1. amorphous SiO2 with 4.1 OH per nm², etch step (*O)2SiF2 + HF(g) + NH3(g) → (*O)SiF3 + *OH + NH3(g) (HF breaking the Si-O back bond, with NH3 as the proton's relay; once the site has reacted with 1 HF), at a site where one Si atom starts bonded to F at 1.57, F at 1.58, O at 1.59, O at 1.61 Å, 1.45 nm² cell: ωB97M-V//r2SCAN+rVV10 (remark: not checked against measurements; a proton is already shared or passed in the adsorbed state; one patch of a glass that a learned potential made; one site of one small amorphous model; the surface is metastable, as it has a lower form) co-adsorption energy of both molecules before reaction (negative if bound) -1.63 eV
2. hydroxylated anatase TiO2 (001) facet with 4.7 singly coordinated OH groups per nm², C atom (in C6H16N, which has no bond to the surface; bonded to 2 H, N and C; one of 3 alike) of reacted NEt3 (turned into C6H16N (with H from the slab, with no bond to the surface)), coverage 0.78 per nm²: PBEsol ΔSCF on r2SCAN+rVV10 geometries (remark: not checked against measurements; the real surface's full reconstruction is left out; other products may be lower) core-level C 1s binding-energy shift (relative to C bonded to 2 H, N and C in gaseous NEt3) 1.14 eV
3. wurtzite AlN [P6_3mc], calcium–boron complex (Ca(Al)–B(Al)), charge +1, spin 1, about C1 symmetry, nucleus: Al with 4 N at 1.87 to 1.90 Å, 4.31 Å from the atom with the most spin: PBEsol on HSE06 geometries (remark: the isotropic part lacks core polarization) isotropic ²⁷Al hyperfine coupling a -9.90 MHz, axial ²⁷Al hyperfine coupling b (A∥ = a + 2b) 0.30 MHz
4. zinc-blende ZnS(110), with one H2S for each top Zn, a third of them split into SH and H, C atom (in C6H7N; bonded to H and 2 C; one of 5 alike) of reacted aniline (bonded to the surface, from which H2S came loose), coverage 0.82 per nm²: HSE06 ΔSCF on r2SCAN+rVV10 geometries (remark: its lab check passed, but had no case like this; the surface is metastable, as it has a lower form; other products may be lower) core-level C 1s binding energy (from the vacuum level of the adsorbate-free surface, calibrated to one measured line) 289.47 eV
5. a regular As-As bond near the interface of Al2O3 on As-terminated GaAs(001), 1.0 Å into the GaAs from interface 1, the upper As-terminated (001) face of GaAs against Al2O3, total charge +1, reaction: among the atoms of As-H-As, a step that breaks As-As and As-H and forms As-As and As-H: HISS (remark: one path at one site in one model; a more direct path may be much lower; a lower spin state wasn't relaxed; not checked against measurements) forward barrier 1.12 eV, reverse barrier 1.42 eV
6. Al(CH3)2Cl(ad) → Al(CH3)2(ad) + Cl(ad) on Al/Rh-terminated RhAl(110) precovered with 15.8 × 10¹⁴ Rh atoms/cm², 1.01 nm² cell: harmonic transition-state theory on rev-vdW-DF2 (remark: this method missed its lab check on clean surfaces' barriers; may be too fast, as any rise to the separated fragments isn't counted) log10 of the reaction probability per collision from the gas (300 °C) 0.0
7. NH2/NH-terminated β-Si3N4(0001) (6.0 and 6.0 nm⁻², respectively), reaction N-H* + N-Si(NH2)3* → (N)2Si(NH2)2* + NH3 (condensation; following N-H* + SiCl4 → N-SiCl3* + HCl and then N-SiCl3* + NH3 → N-SiCl2(NH2)* + HCl and then N-SiCl2(NH2)* + NH3 → N-SiCl(NH2)2* + HCl and then N-SiCl(NH2)2* + NH3 → N-Si(NH2)3* + HCl; the grafted Si is bonded to one NH of the surface), 1.50 nm² cell: RPBE//r2SCAN+rVV10 (remark: not checked against measurements; includes a rearrangement after desorption; the by-product is still bonded) desorption energy of the gaseous product -1.70 eV
8. vapor-phase conversion of Ru(CH2CHCH2)2 into RuH(CH2CHCH2)2(CH3O) via CH3OH oxidative addition: transition-state theory with Eckart tunneling on ωB97M-V//ωB97X-D3(BJ) (remark: this method missed its lab check on rates; may be far slower at low pressure) log10 of the reaction probability per collision (100 °C, high-pressure limit) -9.8, log10 of the reaction probability per collision (200 °C, high-pressure limit) -8.9, log10 of the reaction probability per collision (300 °C, high-pressure limit) -8.3, log10 of the reaction probability per collision (400 °C, high-pressure limit) -7.8
9. C-type Y2O3, fluorine–calcium complex (F(O)–Ca(Y)), charge -1, spin 1/2, on the Y site with 6 O at a mean 2.28 Å, about C1 symmetry, nucleus: Y with 6 O at 2.27 to 2.34 Å, 3.83 Å from the atom with the most spin: DFT-HSE06 net spin on the atom (in its Voronoi cell) 0.115 electrons, net s spin on the atom (in its PAW sphere) 0.006 electrons, net p spin on the atom (in its PAW sphere) 0.012 electrons, net d spin on the atom (in its PAW sphere) 0.059 electrons, net f spin on the atom (in its PAW sphere) 0.002 electrons
10. dissociation of adsorbed SiHN(CH3)2 into adsorbed SiN(CH3)2 and H on the Co/Si-terminated CoSi2(110) surface: rev-vdW-DF2 Si-H distance in the transition state (breaking bond) 2.28 Å, magnitude of the transition state's imaginary frequency (rigid slab) 358 cm-1, net Bader charge on the adsorbate in the transition state 0.27 e, zero-point correction to the forward barrier -0.07 eV
11. dissociation of adsorbed HCOOH to adsorbed HCO and OH on the Ir(211) surface with CO preadsorbed at a coverage of 9.1 nm⁻², 1.09 nm² cell: optB88-vdW//rev-vdW-DF2 (remark: not checked against measurements) reaction energy (each species adsorbed separately) 0.55 eV
12. α-GaN, beryllium–aluminum complex (Be(Ga)–Al(Ga)), charge 0, spin 1/2, about Cs symmetry, nucleus: Al with 4 N at 1.88 to 1.90 Å, part of the defect, 1.89 Å from the atom with the most spin: DFT-HSE06 (remark: the isotropic part lacks core polarization) isotropic ²⁷Al hyperfine coupling a -28.0 MHz, axial ²⁷Al hyperfine coupling b (A∥ = a + 2b) 1.14 MHz